First-principles data

compound & space group & case & functional & remark & result \\
\hline
ZnW2Ti3 & P4/mmm & - & DFT-PBEsol & - & computed Eg 0.00 eV \\
Ag5Lu & C2/m & - & AM05 & doubtful: it includes the strain energy of another functional's geometry & formation energy per atom -0.11 eV/atom \\
Co2CrGe & Cmmm & - & PBEsol+DMFT & - & maximum long-time d-shell magnetic moment in the paramagnetic phase 2.941 Bohr magnetons; highest instantaneous on-site magnetic moment of the d electrons 3.315 Bohr magnetons \\
HfY2MgO6 & P21/c & nitrogen incorporated on the oxygen sublattice (site 3 of 3), site fraction 1/24 & r2SCAN+D3(BJ)-ATM & doubtful: it includes the strain energy of another functional's geometry & ΔE_sub 5.64 eV \\
Rh2Co & P-3m1 & - & r2SCAN+rVV10 & - & formation energy per atom 0.04 eV/atom \\
ZnNi2Co(100) surface & I4/mmm & 5.3 Å thin film & DFT-HSE06 & doubtful: it includes the strain energy of another functional's geometry & surface energy γ 1.38 J m⁻² \\
BaPdP & P63/mmc & (11-20) surface, 6.2 Å film & MACE-MPA-0 (machine-learned potential) & - & surface energy γ 0.81 J m⁻² \\
NbRb2F2Br4(110) surface & C2/m & 5.9 Å thin film & PET-MAD-S 1.6 (machine-learned potential) & - & surface energy γ 0.08 J m⁻² \\
SrAu2SiSe4 & I222 & (100) surface, 13.1 Å film & DFT-r2SCAN & - & ionization potential 5.72 eV \\
AuLaAs(11-20) surface & P63/mmc & 8.8 Å thin film & vdW-DF & doubtful: it includes the strain energy of another functional's geometry & surface energy γ 0.64 J m⁻² \\
Al6InP4As3 & R3m & silicon incorporated on the phosphorus sublattice (site 3 of 4), site fraction 1/12 & DFT-HSE06 & - & computed max. energy gap near EF 1.794 eV; computed energy of the lowest unoccupied state relative to the highest occupied state 0.000 eV \\
La3CaSe4 & Cmmm & sulfur incorporated on the selenium sublattice (next to 2 Ca and 4 La), site fraction 1/16 & DFT-PBEsol & - & ΔE_sub -0.34 eV \\
WFe4Al & F-43m & Sn substituting for Al, 1 in 4 & DFT-r2SCAN & - & density of states within about 0.4 eV of the Fermi energy 0.600 states/eV per atom; spin polarization P close to the Fermi level 17.66 %; largest atomic spin magnetic moment 2.452 Bohr magnetons \\
Ba4Bi7Sb & P2/m & - & DFT-PBEsol & - & density of states within about 0.4 eV of the Fermi energy 0.522 states/eV per atom; energy of mixing ΔE_mix (reference states: BaBi2 and BaSb2, both in space group Fd-3m) 1.449 meV atom⁻¹ \\
CuBaO2(10-10) surface & P3121 & 6.5 Å thin film & DFT-r2SCAN & - & surface energy γ 0.70 J m⁻² \\
Cu2AgSbSe4 & I-42m & - & HISS & - & density of states within about 0.4 eV of the Fermi energy 0.013 states/eV per atom \\